First-principles data

| Formula | System | Theory | Remark | Result |
|---|---|---|---|---|
| initially bare Cu(110), then modified (added N: 1.4 per nm²) | recoil ejection of N from the surface, kick along the outward normal to the N atom, which has 5 N-Cu bonds to the surface and is outermost, 0.72 nm² cell at 0 K | PBEsol on r2SCAN geometries | the same calculation in r2SCAN missed its lab check on differences between elements' cohesive energies | frozen-atom removal energy (to take neutral N far away with every atom frozen) 5.31 eV |
| lanthanum interstitial in amorphous SrTiO3 | net charge +3, mean of per-cell minimum-energy sites | r²SCAN | this method missed its lab check; a learned potential made the glass | distance from La to its nearest atom 2.38 Å |
| Al(CH3)2Cl* dissociation into Al(CH3)2* and Cl* on Al-terminated Al3Ti(110) with 6.4 preadsorbed I atoms per nm² | supercell area of 1.4 nm² | harmonic transition-state theory on optB88-vdW//rev-vdW-DF2 | the same calculation in rev-vdW-DF2 missed its lab check on clean surfaces' barriers; the surface itself rearranges; the layer rearranges into a lower form than its reference; an adsorbed state may be short-lived; the layer has a lower arrangement that the search missed; the saddle has no imaginary mode on a rigid slab; counts from the reactant's rearranged layer; the top may be too high, as its layer is in a higher form than the reactant's; may be too fast, as any rise to the separated fragments isn't counted | log10 of the forward rate constant in s⁻¹ (200 °C) 4.3; log10 of the forward rate constant in s⁻¹ (300 °C) 5.7; log10 of the forward rate constant in s⁻¹ (400 °C) 6.6 |
| m-HfO2 | complex of Nb incorporated on the Hf sublattice and a F interstitial defect, charge +1, spin 1/2, about C1 symmetry, nucleus: Nb with 7 O at 1.90 to 2.28 Å, part of the defect, 3.88 Å from the atom with the most spin | PBEsol on HSE06 geometries | - | net spin on the atom (in its Voronoi cell) 0.000 electrons |
| Σ3 (111)[1-10] symmetric tilt grain boundary of CsCl-structured RuAl with substitutional Mo on Ru sites | boundary loaded with 3.24 solute atoms per nm² | LAK + Landauer transport | the same calculation in r2SCAN missed its lab check on pure metals' clean boundaries; may not be converged | specific resistance added to the clean boundary's 0.9 fΩ m²; specific resistance 2.43 fΩ m²; mean electron reflection probability 77.1 %; Landauer conductance per area 0.3174 ×10¹⁵ S/m² |
| uncovered (111) face of platinum | surface Pt atom (bonded to 9 Pt, and to O of the adsorbate; 0.1 Å above the adsorbate-free surface's top heavy atom; one of 3 alike) beside reacted H2O2 (split into 2 × OH (on Pt)), surface coverage 0.94 nm⁻² | RPBE ΔSCF on r2SCAN+rVV10 geometries | other products may be lower | core-level Pt 4f7/2 binding energy (from the Fermi level, calibrated to one measured line) 71.17 eV; core-level Pt 4f7/2 binding-energy shift (relative to the substrate's own line) 0.11 eV |
| F-bearing amorphous Al2O3, rearranged | one impact of a neutral 35 eV Ar atom, 0° incidence (along the normal), aimed 0.1 Å from the top Al atom, passing an F 1.3 Å above the top at 0.84 Å and an Al at the top at 0.10 Å, slab temperature 0 K, depths from the uppermost host atom, positive into the slab | r2SCAN molecular dynamics | one trajectory, not a mean; a learned potential made the glass | kinetic energy of the slab (at 1 fs) 0.00 eV; kinetic energy of the slab (at 6 fs) 0.00 eV; kinetic energy of the slab (at 11 fs) 0.05 eV; kinetic energy of the slab (at 16.1 fs) 1.78 eV; kinetic energy of the slab (at 18.2 fs) 4.83 eV; kinetic energy of the slab (at 22.9 fs) 13.97 eV |
| Ge-substituted Hf0.75Zr0.25O2 with the tetragonal P42/nmc structure and an Ge cation fraction of 6.25% | fully relaxed, single Hf23Zr7Ge2O64 SQS | LDA | not checked against measurements | shortest edge of the pseudocubic cell 4.999 Å; middle edge of the pseudocubic cell 5.008 Å; longest edge of the pseudocubic cell 5.109 Å |